First-principles data

At the LC-ωPBE-D3(BJ)/SMD//B3LYP-D4 level, the aqueous cleavage of the Zr-O bond of Zr(OH)2F-OZr(OH)3 (a cluster model of ZrO2) by OH⁻ (3 further explicit waters, etchant at 1 mol/L, hydrolysis) (remark: this method missed its lab check; includes the metal's uptake of water; the metal may hold too few waters; forms with a further bridge, which can be much lower, were left out) shows a Gibbs energy of the reactant complex relative to the separated reactants (25 °C) of -123.3 kJ/mol and a Gibbs energy of the transition state relative to the separated reactants (Zr-O breaks, 25 °C) of -71.4 kJ/mol.

According to r²SCAN, an isolated 0.83 nm thick (110) slab of hafnium disilicide (space group Cmcm, #63) ([001] transport at 300 K, 14-atomic-layer slab with two Si-terminated surfaces, each cleaved 0.38 Å above the underlying Si layer) (remark: not checked against measurements) has a ballistic conductance per width (Fermi level shifted by -0.2 eV) of 5.68 G₀/nm, a ballistic conductance per width (Fermi level shifted by -0.1 eV) of 5.43 G₀/nm, a ballistic conductance per width (Fermi level shifted by +0.1 eV) of 4.51 G₀/nm and a ballistic conductance per width (Fermi level shifted by +0.2 eV) of 4.54 G₀/nm.

At the PBEsol + non-self-consistent spin-orbit coupling on rescaled r2SCAN geometries level, an isolated 1.83 nm thick (112) slab of diplatinum silicide (space group I4/mmm, #139) (9 atomic layers thick, [1-10] transport direction, T = 300 K) (remark: not checked against measurements) shows a ballistic conductance per width (Fermi level shifted by -0.2 eV) of 7.17 G₀/nm, a ballistic conductance per width (Fermi level shifted by -0.1 eV) of 7.47 G₀/nm, a ballistic conductance per width (Fermi level shifted by +0.1 eV) of 7.77 G₀/nm and a ballistic conductance per width (Fermi level shifted by +0.2 eV) of 8.15 G₀/nm.

According to r2SCAN+rVV10, a wurtzite AlN(0001) slab between two RhAl(110) contacts held at equal potential (8 cation planes thick, CsCl-type RhAl strained to fit the film, abrupt single-domain model, polarized from bottom to top, with one N moved from the film's outermost layer into the electrode at the bottom interface, one per 83 Å², neutral cell, planes counted from the interface that the polarization points away from) (remark: not checked against measurements; the electrode is strained by up to 6.4%; an electrode reconstructed) has a mean cation Bader charge in cation plane 1 of 2.35 e, a mean cation Bader charge in cation plane 2 of 2.40 e, a mean cation Bader charge in cation plane 3 of 2.40 e, a mean cation Bader charge in cation plane 4 of 2.40 e, a mean cation Bader charge in cation plane 5 of 2.40 e and a mean cation Bader charge in cation plane 6 of 2.40 e.

At the r²SCAN level, an O atom (neighbours Ga at 1.87 Å (which has 4 O), Zn at 1.89 Å (4 O), In at 2.15 Å (6 O), In at 2.20 Å (6 O); 3.97 Å from the defect) at an O vacancy (charge 0; the missing O was bonded to 1 In and 2 Ga; nearest metals In at 1.3 Å, Ga at 1.8 Å, Ga at 2.4 Å, In at 3.3 Å and Zn at 3.5 Å) in amorphous In-Ga-Zn oxide (In:Ga:Zn = 2:3:1) (remark: such values missed their lab check; a learned potential made the glass; the sign means little, as η is near 1) shows a quadrupole coupling C_Q of ¹⁷O of 1.06 MHz and a field-gradient asymmetry η of 0.91.

At the HSE06 level, H_i near the interfaces of the ZrO2/SiO2/Si(001) stack (1.4 Å into the amorphous ZrO2 from interface 3, the second interface of SiO2 with ZrO2, bonded to 1 O at charge +1, bonded to 2 Zr at charge -1, Fermi level at the VBM of Si, against H2 molecules) (remark: one site in one model; not converged with the cell's size; not checked against measurements) shows a formation energy (charge -1) of 0.62 eV.

At the RPBE//rev-vdW-DF2 level, the reaction Al(CH3)* → Al* + CH3* on Al/Ir-terminated IrAl(110) precovered with 9.8 Al per nm² (surface cell area 1.02 nm²) (remark: an adsorbed state may be short-lived; the search may have missed a lower arrangement of the layer) shows an activation barrier from the adsorbed reactant of 0.42 eV.

At the r2SCAN + T-matrix and Boltzmann transport level, Mo_Al in w-aluminium nitride (defect conc. 1E20/cm3, q = -1, 4 unpaired e⁻, excl. free-carrier scattering) (remark: this method missed its lab check on dopants that give free carriers; the defect's scattering is probably a little low; leaves out scattering by the defect's spin or reorientation; rough, as an atom is too loosely held to be harmonic) shows a lattice thermal conductivity at 300 K (perpendicular to c) of 100 W/(m K) and a lattice thermal conductivity at 300 K (along c) of 110 W/(m K).

At the rev-vdW-DF2 level, cyclo[CCHCHCHCHCH]* + * → cyclo[CCCHCHCHCH]* + H* on Si/Ti-terminated TiSi2(131) in the C54 structure, Miller indices referred to axes with a < b < c (remark: this method missed its lab check) shows an activation barrier from the adsorbed reactant of 0.87 eV.

According to r2SCAN+rVV10 on rev-vdW-DF2 geometries, an ordered monolayer of the alkyne C14H26 (R-C≡CH → RCC* + ½ H2, R = dodecyl) on bare Al(111) (4.84 molecules per nm², 1 per cell) (remark: this kind of calculation missed its lab check; such changes were mostly too negative; a thicker slab binds a little more weakly) has a change in work function on coating of -1.57 eV.

According to optB88-vdW//rev-vdW-DF2, SiH3Cl* dissociating to SiH2Cl* + H* on Co/Si-terminated CoSi(100) at 2.6 acac/nm² (1.56 nm² cell, acac: acetylacetonate) (remark: the same calculation in rev-vdW-DF2 missed its lab check on clean surfaces' barriers; the barrier may be too high, as the path starts above the reactants' lowest state) has an activation barrier from the adsorbed reactant of 0.47 eV, a reverse activation barrier from the separately adsorbed products of 0.79 eV and an energy of the transition state relative to the gas-phase reactant of -0.10 eV.

According to r²SCAN, an In atom (bonded to 6 O at 2.15 to 2.22 Å) in amorphous In-Zn-O with In:Zn = 2:1 (sample 4, generated by quenching, no defect introduced) (remark: such values missed their lab check, which had only other elements; a learned potential made the glass) has a quadrupole coupling C_Q of ¹¹⁵In of -113 MHz and a field-gradient asymmetry η of 0.24.

At the HSE06 level, Co_B in Al7BN8 (space group Cm, #8) (chemically ordered alloy) shows a distance from the Co atom to its nearest neighbour, N (charge +1) of 1.89 Å, a displacement of the Co atom from the lattice site (charge +1) of 0.07 Å, a distance from the Co atom to its nearest neighbour, N (charge 0) of 1.94 Å, a displacement of the Co atom from the lattice site (charge 0) of 0.09 Å, a distance from the Co atom to its nearest neighbour, N (charge -1) of 2.03 Å and a displacement of the Co atom from the lattice site (charge -1) of 0.08 Å.

According to PW6B95-D3(BJ)//ωB97X-D3(BJ), the gas-phase reaction Mo(N(CH3)2)4 + cyclo[NHSiH2NHSiH2] → Mo(NHSiH2NHSiH2N(CH3)2)(N(CH3)2)3 (second reactant: a molecular model of a silazane ring of two Si; surface modeled: silicon nitride) (remark: not checked against measurements; a structure keeps a stray imaginary mode; part of the path wasn't followed, so the barrier may be higher; one step's saddle wasn't found in DFT) has a transition-state enthalpy at 298 K (relative to the separated reactants, singlet path, step 1 of 2) of -6.8 kJ/mol.

According to r2SCAN on r2SCAN+rVV10 geometries, a surface C atom (bonded to H and 3 C; 0.1 Å above the adsorbate-free surface's top heavy atom) beside reacted AlMe2Cl (split into CH2AlCl (on C), CH3 (on C) and H (on C)) on unpassivated diamond (100) 2×1 with symmetric dimers (coverage 0.99 × 10¹⁴ cm⁻²) (remark: other products may be lower) has a Bader charge of C (ground state) of 0.00 e and a Bader charge of C (with the core hole, counting its charge) of -0.99 e.

At the transition-state theory on HSE06-D3(BJ)//r2SCAN+rVV10 with a ωB97M-V cluster correction level, the reaction N-SiCl3* + NH2 → N-SiCl2(NH2)* + Cl (ligand's substitution by a radical; following N-H* + SiCl4 → N-SiCl3* + HCl; the grafted Si is bonded to one NH of the surface) on β-Si3N4(0001) with 6.0 NH2 and 6.0 NH per nm² (1.50 nm² cell) (remark: not checked against measurements; its electronic state is in doubt; the products lie above the transition state) shows a log10 of the rate constant of crossing the barrier in s⁻¹ (from the start of the path, 300 °C) of 7.9 and a log10 of the rate constant of crossing the barrier in s⁻¹ (from the start of the path, 400 °C) of 8.4.